Relaxed structures from a DFT study of these cases:
- N on O's site with added H near the interface of amorphous SiO2 on amorphous InGaZnO4
- N on O's site near the interface of amorphous SiO2 on amorphous InGaZnO4

They can include metastable forms and reference structures, such as a clean host or a free molecule. Learned potentials proposed many of the starting structures, and made any amorphous part.

A periodic cell (Ga20HIn20NO149Si35Zn20, charge +2), relaxed in r2SCAN:
246
Lattice="11 0 0 0 11 0 0 0 26.3236" pbc="T T T"
O 6.883 4.542 0.005
Si 9.314 10.095 0.106
O 4.722 10.275 0.134
O 7.623 9.969 0.173
O 6.716 1.893 0.415
O 9.746 0.558 0.516
O 1.554 7.467 0.52
Zn 8.826 2.164 0.623
O 4.643 3.755 0.583
Zn 0.449 5.787 0.576
Ga 6.28 0.155 0.727
O 2.162 2.498 0.74
O 2.058 10.399 0.823
In 5.408 5.802 0.915
O 9.539 6.019 1
O 6.619 7.495 1.174
O 10.004 9.038 1.163
In 8.618 7.582 1.878
Ga 0.938 8.749 1.863
Zn 3.025 3.874 1.961
In 1.897 1.004 2.198
O 9.064 3.232 2.213
O 1.08 4.737 2.193
O 6.079 10.802 2.505
O 4.326 5.42 2.686
Zn 4.638 9.386 2.653
O 2.752 8.463 2.821
Ga 10.715 3.624 2.873
O 0.003 7.499 3.078
O 6.03 2.861 3.184
O 0.747 10.249 3.16
O 3.524 10.94 3.322
O 0.478 2.034 3.358
O 3.169 2.55 3.45
Zn 7.878 2.498 3.501
Zn 3.702 7.004 3.735
O 8.182 8.557 3.675
Ga 5.577 4.532 3.786
O 7.04 5.649 3.934
Zn 0.848 5.926 3.857
Zn 7.429 10.298 3.854
In 5.046 1.219 3.994
Ga 2.277 9.827 4.132
O 8.573 0.836 4.261
O 5.166 8.248 4.266
O 10.394 4.545 4.515
In 10.669 0.613 4.663
In 9.993 8.19 4.766
O 2.44 6.163 4.939
Zn 6.861 7.424 4.875
Ga 2.58 2.224 5.171
O 6.201 10.906 5.286
O 1.765 0.581 5.42
In 8.432 4.954 5.379
O 4.794 4.596 5.455
O 7.325 3.162 5.598
O 2.67 9.027 5.71
O 10.538 9.86 5.778
O 4.283 1.892 5.927
O 8.622 6.977 5.866
Zn 5.055 9.327 5.961
O 0.208 7.037 6.112
O 10.126 1.873 6.332
O 1.899 3.568 6.297
Zn 10.899 3.679 6.32
Ga 3.187 4.996 6.282
In 7.924 1.23 6.362
Ga 1.924 7.524 6.478
Ga 5.666 3.518 6.732
O 6.244 7.958 6.942
In 2.044 10.503 7.248
O 9.471 4.784 7.303
O 3.048 6.412 7.438
Ga 10.01 6.652 7.5
O 6.171 1.845 7.63
Zn 10.037 9.849 7.642
O 4.29 10.155 7.564
O 8.16 10.547 7.566
Ga 4.548 0.977 7.663
O 6.608 4.919 7.677
O 4.037 3.925 7.902
Ga 7.527 8.845 7.914
O 1.594 8.655 8.191
O 2.789 1.264 8.255
Zn 10.39 1.685 8.33
Zn 5.652 6.607 8.333
O 9.231 8.146 8.312
Ga 2.427 3.054 8.433
O 0.339 0.017 8.464
O 8.533 2.23 8.488
Ga 7.988 4.039 8.597
O 0.588 3.259 8.753
O 0.37 6.181 8.774
Ga 6.88 1.439 9.42
In 2.295 6.971 9.381
O 4.369 7.631 9.479
Ga 10.781 4.691 9.634
O 6.86 9.055 9.637
O 5.096 0.692 9.702
Zn 4.885 4.133 9.824
In 4.782 9.604 9.752
O 6.663 3.276 9.937
O 8.947 4.924 9.936
Zn 0.94 9.636 9.931
O 3.175 3.065 10.238
O 6.241 6.049 10.429
O 3.45 5.592 10.577
O 2.841 10.124 10.716
O 10.335 10.323 10.802
O 7.727 0.68 10.915
In 3.15 1.135 10.901
In 8.414 9.523 10.914
O 1.372 8.032 11.071
Ga 7.906 5.867 11.201
O 0.532 4.983 11.308
Ga 4.758 6.741 11.313
O 9.794 2.543 11.377
Zn 2.372 4.275 11.509
O 8.927 7.331 11.669
Ga 10.589 0.908 11.754
In 7.766 2.722 11.793
O 1.28 1.615 11.912
O 4.749 8.518 12.024
O 5.733 2.53 12.348
In 0.154 6.91 12.332
Zn 10.613 3.839 12.593
O 7.617 4.683 12.593
In 2.68 8.97 12.712
O 7.595 9.449 12.865
O 3.611 1.104 13
O 4.549 5.723 13.066
O 9.901 0.077 13.323
O 2.421 4.181 13.439
O 2.178 6.888 13.373
Si 5.102 1.532 13.497
Ga 5.719 9.203 13.523
O 5.937 0.133 13.615
Zn 7.905 0.239 13.578
O 10.258 5.495 13.62
Zn 8.506 7.867 13.617
O 10.411 8.427 13.622
O 1.343 10.225 13.73
In 1.898 2.017 13.944
In 5.947 4.257 13.872
Si 3.092 5.63 13.886
O 8.193 2.107 13.962
O 10.835 2.672 14.103
Si 10.806 9.926 14.094
O 6.559 7.708 14.331
O 4.046 9.244 14.495
O 5.083 2.551 14.732
Si 9.439 2.552 14.939
Si 9.796 5.444 15.175
O 9.062 4.041 15.472
O 6.429 5.296 15.518
O 3.414 5.645 15.47
N 8.719 6.801 15.456
Si 6.957 6.772 15.625
O 10.277 10.027 15.637
O 2.138 2.089 15.915
O 0.077 5.623 16.122
H 9.178 7.492 16.052
Si 4.006 9.725 16.072
O 9.68 1.551 16.173
O 5.354 10.596 16.259
O 2.701 10.584 16.451
O 7.861 10.749 16.501
Si 9.46 0.016 16.634
O 4.439 3.761 17.028
Si 3.584 5.11 17.002
O 6.546 7.493 16.997
Si 2.452 1.069 17.103
O 4.115 8.496 17.101
Si 6.472 0.186 17.254
O 6.296 1.79 17.372
O 2.1 4.897 17.629
Si 0.587 5.459 17.645
Si 4.963 2.547 17.934
O 4.42 6.13 17.947
Si 5.171 7.546 17.875
O 3.767 1.455 17.98
O 1.222 1.036 18.142
O 9.946 10.755 18.137
O 0.554 6.957 18.269
O 10.584 4.502 18.483
O 6.387 10.555 18.74
Si 10.916 0.723 19.016
O 10.029 2.047 19.302
O 5.677 8.098 19.314
O 5.345 3.104 19.409
O 2.573 8.062 19.624
Si 1.116 7.355 19.726
Si 10.326 3.554 19.775
Si 5.801 9.618 19.916
O 4.273 9.959 20.347
O 0.342 0.016 20.389
O 3.113 4.035 20.416
O 0.119 8.389 20.47
O 1.272 6 20.582
O 0.653 3.475 20.684
Si 4.692 3.863 20.664
O 9.114 4.122 20.713
O 5.268 5.368 20.867
Si 3.291 8.796 20.889
Si 1.757 4.555 21.095
Si 0.578 9.715 21.301
O 6.667 9.769 21.264
O 2.128 9.524 21.741
O 4.04 7.647 21.767
O 4.939 3.02 22.02
Si 5.012 6.397 22.087
Si 8.811 3.96 22.295
O 7.52 3.033 22.541
O 6.473 6.958 22.451
O 1.922 4.683 22.692
O 10.755 9.874 22.658
Si 6.689 10.364 22.791
O 6.023 0.836 22.87
O 8.891 8.043 22.88
Si 6.082 2.433 22.994
O 10.144 3.403 23.021
O 8.535 5.401 23.064
O 8.265 10.601 23.126
Si 7.848 6.88 23.248
O 4.374 5.544 23.342
Si 9.402 9.502 23.407
Si 2.923 5.032 23.895
O 6.009 9.379 23.857
O 5.759 2.887 24.524
Si 10.567 3.411 24.587
O 2.352 6.315 24.728
O 0.734 2.325 24.839
O 2.969 3.672 24.798
O 7.571 6.929 24.861
O 9.723 9.489 24.987
O 2.829 9.066 25.085
O 2.987 0.896 25.16
O 10.897 4.907 25.183
O 9.134 3.147 25.349
Si 2.246 2.349 25.44
In 8.706 5.256 25.622
In 6.165 8.448 25.636
Si 2.749 7.548 25.7
Si 3.133 10.446 25.918
Si 5.942 3.21 26.093
O 4.304 7.262 26.18

A periodic cell (Ga20HIn20NO149Si35Zn20, charge +3, net moment 1 μB), relaxed in r2SCAN:
246
Lattice="11 0 0 0 11 0 0 0 26.3236" pbc="T T T"
O 6.86 4.534 -0.001
Si 9.318 10.104 0.106
O 7.62 9.964 0.155
O 4.669 10.253 0.223
O 6.687 1.885 0.407
O 1.553 7.442 0.539
O 9.73 0.556 0.572
Zn 8.8 2.16 0.632
O 4.619 3.752 0.591
Zn 0.443 5.769 0.58
Ga 6.275 0.143 0.722
O 2.12 2.481 0.739
O 1.988 10.367 0.817
In 5.408 5.797 0.923
O 9.537 5.991 1.036
O 10.004 9.019 1.139
O 6.629 7.486 1.183
Zn 3.011 3.862 1.947
In 8.634 7.579 1.894
Ga 0.917 8.753 1.851
In 1.825 0.99 2.182
O 9.053 3.204 2.244
O 1.074 4.721 2.203
Zn 4.577 9.422 2.549
O 6.077 10.809 2.505
O 4.332 5.426 2.695
O 2.742 8.475 2.819
Ga 10.704 3.617 2.89
O 10.988 7.505 3.085
O 6.044 2.862 3.209
O 0.72 10.247 3.173
O 3.48 10.956 3.263
O 0.469 2.031 3.406
O 3.173 2.565 3.445
Zn 7.88 2.457 3.53
Zn 3.685 7.011 3.704
O 8.196 8.565 3.691
Ga 5.582 4.537 3.789
Zn 0.842 5.931 3.849
In 5.005 1.222 3.941
O 7.049 5.659 3.929
Zn 7.366 10.271 3.905
Ga 2.265 9.846 4.136
O 5.168 8.258 4.241
O 8.51 0.803 4.361
O 10.398 4.552 4.528
In 10.653 0.6 4.7
In 10.001 8.201 4.79
O 2.438 6.177 4.929
Zn 6.865 7.423 4.856
Ga 2.579 2.232 5.153
O 6.025 10.794 5.248
O 1.801 0.574 5.41
In 8.451 4.973 5.367
O 4.819 4.632 5.463
O 7.332 3.189 5.642
O 2.748 9.018 5.698
O 10.699 9.825 5.806
O 4.309 1.921 5.906
O 8.608 6.997 5.888
Zn 4.929 9.258 5.947
O 0.205 7.011 6.126
O 1.913 3.57 6.292
Zn 10.91 3.695 6.34
Ga 3.192 5.008 6.256
O 10.154 1.89 6.351
In 8.014 1.33 6.47
Ga 1.921 7.533 6.484
Ga 5.665 3.517 6.731
O 6.203 7.947 6.903
In 2.016 10.506 7.242
O 9.445 4.785 7.315
O 8.221 10.472 7.338
O 3.052 6.405 7.431
Ga 10.014 6.648 7.529
Ga 4.568 0.979 7.596
O 4.319 10.157 7.566
O 6.184 1.841 7.681
Zn 10.07 9.823 7.656
O 6.58 4.893 7.752
Ga 7.521 8.85 7.83
O 4.04 3.91 7.882
O 2.823 1.254 8.246
O 1.61 8.633 8.156
Zn 5.668 6.618 8.33
O 9.201 8.135 8.334
Zn 10.422 1.68 8.37
Ga 2.429 3.05 8.392
O 0.357 0.012 8.47
O 8.523 2.2 8.558
Ga 8.005 4.03 8.605
O 0.596 3.266 8.715
O 0.363 6.177 8.807
In 2.313 6.959 9.371
Ga 6.841 1.461 9.548
O 4.381 7.663 9.461
O 6.868 9.193 9.543
Ga 10.821 4.662 9.67
O 5.088 0.709 9.772
Zn 4.873 4.134 9.751
In 4.786 9.631 9.765
Zn 0.95 9.613 9.935
O 6.644 3.301 10.029
O 8.977 4.865 9.965
O 3.147 3.067 10.213
O 6.346 6.209 10.411
O 3.57 5.581 10.531
O 2.834 10.111 10.714
O 10.28 10.254 10.748
In 3.097 1.129 10.816
In 8.407 9.418 10.88
O 7.733 0.747 11.071
O 1.432 7.999 11.078
Ga 7.979 5.91 11.161
O 0.639 4.966 11.296
Ga 4.811 6.809 11.259
O 9.912 2.57 11.373
Zn 2.514 4.301 11.537
O 9.051 7.326 11.627
Ga 10.517 0.846 11.658
In 7.915 2.832 11.811
O 1.252 1.442 11.891
O 4.753 8.557 12.025
In 0.201 6.862 12.298
O 5.781 2.634 12.479
Zn 10.983 3.7 12.639
O 7.662 4.78 12.595
In 2.682 8.979 12.698
O 7.537 9.326 12.812
O 3.638 1.106 12.926
O 4.566 5.842 13.051
O 9.889 0.011 13.278
Zn 7.896 0.26 13.28
O 2.441 4.286 13.43
Si 5.095 1.496 13.472
O 2.175 6.977 13.46
O 5.961 0.151 13.62
O 10.418 5.398 13.636
Zn 8.544 7.853 13.568
Ga 5.699 9.226 13.552
O 10.496 8.357 13.661
In 5.959 4.423 13.769
O 1.319 10.257 13.829
O 8.268 2.137 13.906
Si 3.105 5.702 13.881
In 1.776 1.437 13.959
Si 10.754 9.885 14.105
O 10.94 2.533 14.168
O 3.966 9.376 14.478
O 5.147 2.63 14.654
O 6.318 7.901 14.651
Si 9.5 2.466 14.924
Si 9.691 5.401 15.052
N 8.545 6.666 15.158
O 6.503 5.306 15.487
O 3.483 5.689 15.467
O 9.244 3.965 15.558
O 10.203 9.959 15.634
Si 6.896 6.849 15.698
O 2.429 1.899 15.786
H 0.176 6.834 16.036
Si 4.011 9.694 16.092
O 9.628 1.465 16.169
O 10.922 5.905 16.189
O 5.303 10.647 16.284
O 7.821 10.675 16.637
O 2.697 10.451 16.655
Si 9.412 10.942 16.662
O 4.44 3.741 16.985
Si 3.581 5.094 16.975
O 4.24 8.398 17.014
Si 2.511 1.014 17.121
O 6.621 7.258 17.221
Si 6.428 0.176 17.31
O 6.284 1.792 17.396
O 2.033 4.837 17.476
Si 0.589 5.455 17.75
O 1.186 1.16 18.028
Si 4.961 2.56 17.962
O 4.324 6.093 18.012
Si 5.175 7.471 17.951
O 3.763 1.474 18.056
O 10.004 10.712 18.135
O 0.634 6.97 18.284
O 10.548 4.492 18.472
O 6.277 10.567 18.798
Si 10.956 0.731 18.967
O 10.025 2.023 19.292
O 5.345 3.188 19.401
O 5.585 8.101 19.384
O 2.582 8.061 19.709
Si 10.303 3.521 19.788
Si 1.121 7.38 19.783
Si 5.736 9.622 19.984
O 0.482 0.03 20.309
O 3.096 4.088 20.385
O 0.097 8.416 20.466
O 4.226 9.976 20.465
O 1.203 5.986 20.579
O 0.648 3.47 20.666
Si 4.675 3.912 20.669
O 9.093 4.096 20.707
O 5.25 5.411 20.906
Si 3.263 8.799 21.001
Si 1.741 4.555 21.104
Si 0.558 9.756 21.29
O 6.635 9.756 21.311
O 2.066 9.493 21.83
O 4.006 7.649 21.874
O 4.9 3.042 22.009
Si 5.002 6.408 22.156
Si 8.784 3.963 22.297
O 7.478 3.057 22.543
O 6.457 6.984 22.516
O 10.645 9.999 22.569
O 1.925 4.684 22.692
Si 6.623 10.378 22.831
O 5.963 0.854 22.852
O 8.882 8.081 22.892
Si 6.038 2.449 22.989
O 10.114 3.395 23.02
O 8.54 5.423 23.027
O 8.185 10.622 23.2
Si 7.864 6.894 23.26
O 4.377 5.518 23.389
Si 9.366 9.555 23.408
Si 2.915 5.008 23.917
O 5.918 9.419 23.91
O 5.717 2.89 24.522
Si 10.537 3.394 24.59
O 0.701 2.3 24.831
O 2.941 3.637 24.798
O 2.342 6.287 24.75
O 7.61 6.93 24.878
O 9.759 9.552 24.972
O 2.817 9.04 25.098
O 2.959 0.867 25.177
O 10.879 4.886 25.19
Si 2.21 2.32 25.44
O 9.104 3.134 25.351
In 6.176 8.425 25.643
In 8.7 5.242 25.656
Si 2.744 7.524 25.716
Si 3.096 10.418 25.938
Si 5.912 3.204 26.091
O 4.303 7.25 26.19

A periodic cell (Ga20HIn20NO149Si35Zn20, charge +4), relaxed in r2SCAN:
246
Lattice="11 0 0 0 11 0 0 0 26.3236" pbc="T T T"
Si 9.293 10.096 0.113
O 4.718 10.261 0.133
O 7.609 9.971 0.171
O 6.72 1.895 0.42
O 1.549 7.467 0.519
O 9.722 0.556 0.565
Zn 8.816 2.172 0.639
O 4.649 3.753 0.577
Zn 0.445 5.79 0.572
Ga 6.268 0.158 0.723
O 2.168 2.498 0.731
O 2.05 10.386 0.817
In 5.402 5.8 0.893
O 9.527 6.015 0.985
O 6.593 7.504 1.177
O 9.985 9.037 1.166
Zn 3.027 3.869 1.949
In 8.587 7.575 1.863
Ga 0.942 8.752 1.852
In 1.888 1 2.181
O 9.05 3.232 2.231
O 1.069 4.731 2.187
O 6.067 10.797 2.503
Zn 4.625 9.383 2.624
O 4.323 5.419 2.676
O 2.773 8.462 2.824
Ga 10.713 3.621 2.88
O 0.017 7.496 3.071
O 6.023 2.864 3.188
O 0.745 10.238 3.153
O 0.455 2.016 3.339
O 3.517 10.937 3.312
O 3.152 2.545 3.443
Zn 7.864 2.497 3.522
Zn 3.705 6.995 3.728
O 8.18 8.562 3.668
Ga 5.572 4.54 3.78
Zn 0.852 5.918 3.842
O 7.038 5.655 3.938
Zn 7.415 10.295 3.851
In 5.034 1.217 3.982
Ga 2.273 9.83 4.134
O 8.556 0.832 4.269
O 5.18 8.235 4.276
O 10.397 4.537 4.525
In 10.661 0.605 4.658
In 9.999 8.187 4.751
O 2.433 6.166 4.938
Zn 6.87 7.429 4.884
Ga 2.572 2.215 5.165
O 6.185 10.893 5.28
O 1.757 0.57 5.412
In 8.44 4.955 5.38
O 4.793 4.599 5.452
O 7.326 3.167 5.599
O 2.678 9.021 5.71
O 8.599 6.989 5.835
O 10.558 9.849 5.773
O 4.276 1.883 5.914
Zn 5.036 9.316 5.961
O 0.19 7.032 6.122
O 10.114 1.861 6.337
O 1.895 3.558 6.298
Zn 10.89 3.669 6.336
Ga 3.183 4.989 6.277
In 7.92 1.237 6.376
Ga 1.919 7.512 6.463
Ga 5.665 3.526 6.73
O 6.253 7.959 6.945
In 2.018 10.492 7.245
O 9.465 4.805 7.316
O 3.03 6.401 7.435
Ga 10.035 6.648 7.539
Ga 4.534 0.973 7.642
O 6.157 1.849 7.626
Zn 10.032 9.833 7.626
O 4.296 10.145 7.559
O 8.165 10.543 7.557
O 6.6 4.921 7.697
O 4.029 3.906 7.89
Ga 7.532 8.85 7.93
O 2.772 1.244 8.236
O 1.587 8.643 8.196
Zn 10.36 1.662 8.338
O 9.23 8.135 8.309
Ga 2.408 3.037 8.4
Zn 5.687 6.602 8.36
O 0.314 0 8.483
O 8.515 2.25 8.493
Ga 7.979 4.056 8.627
O 0.566 3.239 8.722
O 0.38 6.175 8.817
Ga 6.839 1.474 9.416
In 2.318 6.966 9.377
O 4.388 7.62 9.475
Ga 10.79 4.657 9.631
O 5.063 0.698 9.694
O 6.862 9.072 9.654
In 4.774 9.604 9.742
Zn 4.854 4.097 9.8
Zn 0.905 9.61 9.926
O 6.645 3.295 9.967
O 8.966 4.914 9.966
O 3.143 3.043 10.213
O 6.318 6.123 10.471
O 3.489 5.572 10.565
O 2.819 10.097 10.704
O 7.685 0.702 10.885
In 3.115 1.113 10.872
O 10.328 10.285 10.869
In 8.351 9.649 10.954
O 1.353 8.015 11.089
O 0.548 4.909 11.308
Ga 7.945 5.826 11.26
Ga 4.789 6.73 11.317
O 9.789 2.49 11.433
Zn 2.409 4.259 11.509
Ga 10.596 0.865 11.815
O 9.007 7.278 11.799
O 1.274 1.601 11.932
In 7.766 2.652 11.854
O 4.74 8.515 12.02
In 0.162 6.819 12.282
O 5.731 2.516 12.379
Zn 10.656 3.771 12.614
O 7.625 4.632 12.634
In 2.677 8.959 12.691
O 7.613 9.409 12.932
O 3.612 1.054 12.967
O 4.539 5.707 13.059
O 2.426 4.162 13.44
O 2.155 6.869 13.372
O 9.89 10.974 13.381
Si 5.087 1.486 13.493
Ga 5.68 9.188 13.531
O 5.941 0.1 13.616
O 10.317 5.429 13.638
Zn 8.365 7.788 13.611
O 1.394 10.274 13.747
Zn 7.892 0.152 13.899
In 1.944 2.001 13.948
In 5.911 4.219 13.87
Si 3.087 5.62 13.886
O 10.594 8.366 13.916
O 8.216 2.054 14.026
O 10.852 2.609 14.127
Si 10.897 10.018 14.223
O 6.436 7.655 14.345
O 4.015 9.227 14.499
O 5.021 2.503 14.732
H 10.7 7.897 14.764
Si 9.462 2.527 14.984
Si 9.737 5.433 15.165
N 8.613 6.73 15.23
O 9.1 4.007 15.526
O 6.35 5.224 15.547
O 3.407 5.646 15.466
Si 6.914 6.702 15.614
O 10.402 10.082 15.76
O 2.134 2.038 15.93
O 10.962 5.796 16.145
Si 4.01 9.696 16.082
O 9.72 1.561 16.24
O 5.365 10.568 16.238
O 7.879 10.784 16.404
O 2.707 10.546 16.483
Si 9.476 0.038 16.707
O 4.381 3.74 17.032
Si 3.539 5.103 17.002
O 6.538 7.4 17.002
Si 2.437 1.027 17.137
O 4.143 8.464 17.098
Si 6.48 0.177 17.224
O 6.266 1.773 17.36
O 2.024 4.912 17.559
Si 0.538 5.546 17.65
Si 4.941 2.538 17.943
Si 5.17 7.501 17.896
O 3.745 1.44 18.007
O 4.372 6.107 17.968
O 1.18 0.98 18.14
O 9.855 10.79 18.235
O 0.601 7.031 18.281
O 10.533 4.594 18.486
O 6.462 10.51 18.692
Si 10.88 0.76 19.065
O 10.031 2.116 19.289
O 5.702 8.077 19.312
O 5.344 3.116 19.4
O 2.622 8.113 19.631
Si 1.164 7.412 19.741
Si 10.306 3.626 19.773
Si 5.859 9.605 19.892
O 4.343 9.985 20.326
O 3.108 4.043 20.388
O 0.319 0.09 20.45
O 0.173 8.452 20.481
O 1.317 6.052 20.588
O 0.637 3.543 20.669
Si 4.686 3.88 20.655
O 9.097 4.172 20.727
O 5.249 5.39 20.863
Si 3.339 8.851 20.893
Si 1.768 4.59 21.083
O 6.729 9.761 21.238
Si 0.62 9.771 21.326
O 2.183 9.614 21.726
O 4.069 7.696 21.782
O 4.932 3.037 22.013
Si 5.018 6.422 22.086
Si 8.805 3.983 22.305
O 6.493 6.961 22.442
O 7.511 3.066 22.549
O 1.938 4.687 22.682
O 10.809 9.876 22.697
O 6.047 0.844 22.817
Si 6.729 10.38 22.756
O 8.913 8.056 22.89
Si 6.077 2.439 22.975
O 10.134 3.401 23.024
O 8.547 5.414 23.114
O 8.303 10.621 23.103
O 4.38 5.573 23.347
Si 7.857 6.905 23.255
Si 9.432 9.515 23.406
O 6.054 9.4 23.837
Si 2.934 5.035 23.887
O 5.75 2.856 24.518
Si 10.58 3.399 24.579
O 2.339 6.3 24.737
O 0.749 2.322 24.828
O 2.983 3.672 24.79
O 7.568 6.961 24.869
O 9.722 9.524 24.994
O 2.822 9.059 25.075
O 2.994 0.891 25.16
O 10.891 4.904 25.178
Si 2.262 2.348 25.429
O 9.164 3.14 25.379
In 8.698 5.264 25.587
In 6.146 8.457 25.622
Si 2.741 7.543 25.691
Si 3.126 10.437 25.908
Si 5.943 3.203 26.077
O 4.299 7.263 26.167
O 6.883 4.54 26.301

A periodic cell (Ga20HIn20NO149Si35Zn20, charge +4), relaxed in r2SCAN:
246
Lattice="11 0 0 0 11 0 0 0 26.3236" pbc="T T T"
Si 9.292 10.087 0.111
O 4.713 10.252 0.145
O 7.607 9.961 0.17
O 6.719 1.886 0.427
O 1.549 7.46 0.52
O 9.721 0.55 0.552
Zn 8.813 2.163 0.645
O 4.646 3.743 0.583
Zn 0.443 5.786 0.579
Ga 6.269 0.148 0.727
O 2.17 2.491 0.742
O 2.044 10.379 0.823
In 5.4 5.79 0.894
O 9.526 6.01 0.995
O 6.595 7.492 1.173
O 9.984 9.034 1.17
In 8.587 7.573 1.868
Ga 0.943 8.751 1.851
Zn 3.026 3.866 1.96
In 1.891 0.997 2.191
O 9.048 3.226 2.234
O 1.071 4.728 2.191
O 6.073 10.794 2.509
Zn 4.631 9.382 2.624
O 4.325 5.415 2.679
O 2.779 8.459 2.822
Ga 10.712 3.619 2.881
O 0.02 7.496 3.07
O 6.024 2.862 3.19
O 0.749 10.234 3.163
O 0.453 2.012 3.337
O 3.521 10.938 3.313
O 3.154 2.546 3.458
Zn 7.865 2.494 3.533
Zn 3.71 6.993 3.729
O 8.179 8.56 3.673
Ga 5.574 4.538 3.785
Zn 0.851 5.917 3.848
O 7.038 5.656 3.945
Zn 7.421 10.297 3.857
In 5.036 1.217 3.989
Ga 2.283 9.824 4.131
O 8.563 0.831 4.279
O 5.183 8.233 4.273
O 10.398 4.535 4.524
In 10.671 0.608 4.667
In 10.005 8.194 4.748
O 2.438 6.165 4.938
Zn 6.873 7.43 4.894
Ga 2.584 2.221 5.183
O 6.188 10.894 5.283
O 1.766 0.577 5.422
In 8.438 4.95 5.382
O 4.796 4.597 5.456
O 7.331 3.158 5.596
O 2.691 9.025 5.709
O 8.612 6.986 5.838
O 10.547 9.855 5.778
O 4.288 1.891 5.932
Zn 5.037 9.32 5.96
O 0.199 7.037 6.11
O 10.13 1.865 6.345
O 1.901 3.565 6.311
Zn 10.899 3.677 6.334
Ga 3.189 4.995 6.282
In 7.931 1.236 6.385
Ga 1.926 7.518 6.459
Ga 5.663 3.515 6.732
O 6.256 7.958 6.937
O 9.47 4.799 7.309
In 2.04 10.501 7.25
O 3.056 6.419 7.429
Ga 10.03 6.651 7.519
O 6.174 1.847 7.637
Zn 10.034 9.842 7.635
O 4.3 10.152 7.564
O 8.16 10.545 7.575
Ga 4.55 0.976 7.667
O 6.606 4.915 7.686
O 4.04 3.925 7.906
Ga 7.531 8.845 7.936
O 1.585 8.652 8.184
O 2.787 1.258 8.259
Zn 10.387 1.678 8.346
Zn 5.645 6.59 8.319
O 9.235 8.139 8.305
Ga 2.425 3.055 8.427
O 0.328 0.006 8.482
O 8.536 2.241 8.496
Ga 7.981 4.046 8.621
O 0.584 3.251 8.759
O 0.382 6.173 8.783
Ga 6.874 1.444 9.428
In 2.304 6.974 9.369
O 4.388 7.623 9.466
Ga 10.777 4.683 9.636
O 5.089 0.691 9.704
O 6.869 9.051 9.662
Zn 4.889 4.127 9.825
In 4.786 9.601 9.754
Zn 0.915 9.625 9.924
O 6.67 3.271 9.964
O 8.949 4.925 9.956
O 3.172 3.063 10.237
O 6.245 6.025 10.456
O 3.443 5.601 10.572
O 2.828 10.108 10.697
O 7.721 0.68 10.912
In 3.124 1.122 10.873
O 10.339 10.302 10.854
In 8.394 9.561 10.961
O 1.353 8.025 11.057
Ga 7.904 5.849 11.238
O 0.514 4.979 11.316
Ga 4.763 6.739 11.307
O 9.804 2.516 11.424
Zn 2.364 4.283 11.489
O 8.906 7.326 11.725
Ga 10.596 0.88 11.811
In 7.781 2.684 11.834
O 1.283 1.606 11.934
O 4.75 8.529 12.006
In 0.098 6.921 12.297
O 5.747 2.529 12.377
Zn 10.661 3.807 12.605
O 7.638 4.656 12.635
In 2.672 8.953 12.682
O 7.62 9.466 12.944
O 3.616 1.057 12.972
O 4.531 5.727 13.059
O 9.891 0.064 13.386
O 2.414 4.175 13.421
O 2.144 6.885 13.366
Si 5.087 1.511 13.493
Ga 5.701 9.218 13.509
O 5.954 0.135 13.632
O 10.33 5.463 13.658
Zn 8.458 7.908 13.704
O 10.385 8.398 13.669
O 1.333 10.174 13.717
Zn 7.912 0.242 13.81
In 1.949 2.025 13.946
In 5.914 4.238 13.857
Si 3.072 5.632 13.865
O 8.225 2.145 14.054
O 10.875 2.66 14.122
Si 10.806 9.904 14.126
O 6.515 7.658 14.261
O 4.048 9.228 14.488
O 4.999 2.536 14.722
Si 9.508 2.539 14.999
Si 9.658 5.475 15.116
N 8.603 6.764 15.31
O 6.288 5.267 15.536
O 3.357 5.642 15.458
O 9.233 4.027 15.629
Si 6.906 6.721 15.584
O 10.333 9.998 15.685
O 2.13 2.097 15.93
Si 4.005 9.72 16.064
O 9.763 1.52 16.211
O 10.952 5.928 16.21
H 0.071 6.896 16.159
O 5.369 10.564 16.253
O 2.705 10.597 16.416
O 7.878 10.787 16.422
Si 9.487 10.988 16.655
O 6.468 7.48 16.928
O 4.401 3.743 17.033
Si 3.562 5.094 16.978
Si 2.443 1.059 17.111
O 4.066 8.495 17.102
Si 6.489 0.178 17.231
O 6.278 1.778 17.354
O 2.037 4.86 17.552
Si 0.59 5.481 17.777
Si 4.953 2.535 17.939
O 4.348 6.129 17.942
Si 5.129 7.536 17.861
O 3.754 1.442 17.992
O 1.198 0.995 18.131
O 9.908 10.733 18.177
O 0.622 7.001 18.306
O 10.532 4.527 18.491
O 6.453 10.53 18.709
Si 10.897 0.711 19.03
O 10.021 2.052 19.284
O 5.678 8.089 19.282
O 5.354 3.108 19.4
O 2.627 8.089 19.664
Si 10.295 3.547 19.794
Si 1.181 7.386 19.784
Si 5.849 9.606 19.891
O 4.334 9.983 20.343
O 0.333 0.032 20.412
O 3.103 3.978 20.393
O 1.315 5.976 20.544
O 0.175 8.397 20.528
O 0.635 3.484 20.674
Si 4.688 3.857 20.657
O 9.094 4.119 20.731
O 5.213 5.381 20.856
Si 3.345 8.846 20.921
Si 1.771 4.528 21.092
O 6.72 9.738 21.239
Si 0.616 9.748 21.337
O 2.178 9.595 21.748
O 4.075 7.69 21.805
O 4.944 3.026 22.018
Si 5.016 6.406 22.093
Si 8.806 3.956 22.319
O 6.499 6.928 22.431
O 7.516 3.038 22.571
O 1.937 4.673 22.683
O 10.792 9.882 22.694
O 6.035 0.822 22.819
Si 6.715 10.355 22.76
O 8.913 8.042 22.886
Si 6.076 2.415 22.987
O 10.141 3.385 23.032
O 8.556 5.398 23.101
O 8.287 10.603 23.111
Si 7.861 6.886 23.25
O 4.38 5.555 23.352
Si 9.421 9.504 23.409
O 6.036 9.372 23.834
Si 2.932 5.025 23.894
O 5.741 2.833 24.526
Si 10.578 3.39 24.593
O 2.336 6.298 24.729
O 0.747 2.312 24.842
O 2.977 3.664 24.796
O 7.57 6.941 24.862
O 9.72 9.503 24.995
O 2.821 9.054 25.08
O 2.992 0.883 25.169
O 10.89 4.896 25.186
Si 2.26 2.34 25.44
O 9.156 3.132 25.381
In 8.698 5.254 25.6
In 6.148 8.444 25.621
Si 2.741 7.536 25.692
Si 3.124 10.43 25.917
Si 5.939 3.191 26.083
O 4.298 7.25 26.164
O 6.877 4.53 26.298
